When a neutral Zn vacancy ($\mathrm{V_{Zn}}$) (site 2 of 3) in ordered Mg$_{0.5}$Zn$_{0.5}$Se in P3m1 (36-atom supercell) is calculated with DFT (PBEsol) (remark: doubtful), the net spin moment of the cell is 0.147 μB and the largest spin moment on one atom is 0.037 μB.

We ran DFT (PBEsol) on a neutral Zr vacancy ($\mathrm{Vac_{Zr}}$) in ZrVO$_{4}$ (zirconium vanadium oxide) in C2/m (36-atom supercell) and found that its net spin moment of the cell is 2 μB and its largest spin moment on one atom is 0.512 μB.

We ran r2SCAN+D3(BJ)-ATM on a Li dopant on a Si site ($\mathrm{Li_{Si}}$) in CuSiO$_{3}$ in Pmma (12.5% Li substitution) (remark: not the ground state) and found that its net spin moment of the cell is 7 μB and its largest spin moment on one atom is 0.751 μB.

When a neutral v_Cl center in Cs2RuCl2Br4 in I4/mmm (36-atom cell) is calculated with DFT-LDA (remark: doubtful: the moment doesn't fit the electron count, so bands are partly filled on this k-mesh), the net spin moment of the cell is 5.361 μB and the largest spin moment on one atom is 1.308 μB.